First-principles data

K2Li2SnTe4 in Fmm2, +2.4% biaxial strain in the (001) plane / HSE06 / calculated bandgap 1.8 eV
ordered In$_{0.5}$Al$_{0.5}$P$_{0.5}$As$_{0.5}$ in Pmm2, no. 25, (001) in-plane biaxial strain of +3%, no out-of-plane cell relaxation / r2SCAN / calculated bandgap 1.2 eV